Q: What does MACE-MPA-0 (machine-learned potential) give for hcp Cu (ε_biax = +2% in the (112̄0) plane) (remark: without LO-TO splitting)?
A: The top zone-centre optical mode is 216 cm-1.

Q: What does HSE06@PBE give for tetragonal PtH₄ in I4₁md, No. 109 (ε_biax = -1% in the (001) plane)?
A: The calculated electronic band gap is 2.9 eV.

Task: estimate the PBE result for an atomically thin sheet of SnBiGaTe₄.
Answer: mean distance to the closest neighbouring atom 3.016 Å, out-of-plane distance between the outermost atoms 10.87 Å, a 4.324 Å and average distance from the Ga site to its 6 nearest neighbors 2.975 Å

Task: estimate the HSE06@PBE result for monoclinic HfSi₃O₈ in P2, No. 3 (ε_biax = +1.5% in the (001) plane).
Answer: calculated electronic band gap 6.5 eV

Q: What does HSE06 give for Sr3AsBi in Pm-3m (at 3 GPa)?
A: The calculated minimum direct energy gap is 0.380 eV.

Task: estimate the PBE result for cubic ZnTe in F4̄3m, No. 216 (ε_biax = -1% in the (111) plane).
Answer: a 6.151 Å, crystallographic density D_x 5.508 g/cc, mean distance to the closest neighbouring atom 2.660 Å, shortest Zn nearest-neighbour distance 2.660 Å, distance from zinc to the furthest atom in its first coordination sphere 2.673 Å and strain component in the direction normal to (111) 0.586 %
In the lab, unstrained ZnTe (F-43m) shows a = 6.089 Å and a density of 5.636 g/cm³ (300 K).

Task: estimate the PBE result for orthorhombic Sr₂TiPbO₆ in Amm2, No. 38 (external pressure of 12 GPa).
Answer: atomic volume 13 Å^3/atom

Q: What does MS2 give for monoclinic ZrNb₂RuSi₄ in Pm, No. 6?
A: The average DOS within approximately ±0.2 eV of the Fermi level is 0.565 states/eV per atom.